Compound; Space group; Functional; Remark; Average electron effective mass [m_0]
Ba2AlIn3O8; P3; PBEsol+D3(BJ); -; 0.30
ZnSnPAs; R3m; rSCAN; doubtful: the gap is so narrow that the bands may be inverted; 0.05